Simulation summary

Compound & Case & Functional & Remark & Result \\
\hline
isolated system of one neutral silver atom and one neutral bismuth atom & lowest electronic state found, spin-unrestricted & scalar-relativistic r2SCAN & - & difference between the numbers of majority- and minority-spin electrons at 1.5 Å 2; difference between the numbers of majority- and minority-spin electrons at 1.6 Å 2; difference between the numbers of majority- and minority-spin electrons at 1.8 Å 2; difference between the numbers of majority- and minority-spin electrons at 2 Å 2; difference between the numbers of majority- and minority-spin electrons at 2.2 Å 2; difference between the numbers of majority- and minority-spin electrons at 2.4 Å 2 \\
gas-phase reaction HfCl4 + SiH(NH2)3 → HfHCl3 + SiCl(NH2)3 & second reactant: a molecular model of a hydride on nitride; surface modeled: silicon nitride & r2SCAN-D4//ωB97X-D3(BJ) & not checked against measurements; the pair has a much lower bound form, so the molecule may stay on the site instead & H(products) − H(reactants) at 298 K 86.0 kJ mol⁻¹ \\
amorphous In-Ga oxide (In:Ga = 1:1) & In atom (bonded to 6 O at 2.14 to 2.23 Å), defect-free, quenched sample 3 & HSE06 on r2SCAN geometries & such values missed their lab check, which had only other elements; a learned potential made the glass; the sign means little, as η is near 1 & ¹¹⁵In nuclear quadrupole coupling constant (C_Q) -108 MHz \\
the aqueous conversion of [Cu(C5H8NO2)(H2O)] (distorted T-shaped, singlet, ligand bound by 1 amine N and 1 carboxyl O) to [Cu(C5H8NO2)(H2O)2] (seesaw, singlet, ligand bound by 1 amine N and 1 carboxyl O) & balanced by liquid water; ligand, in any protonation state: L-prolinate & PBE0-D3(BJ)/SMD//B3LYP-D4 with no outer waters & not checked against measurements & standard Gibbs energy change (ΔG°, 25 °C) 16.3 kJ mol⁻¹ \\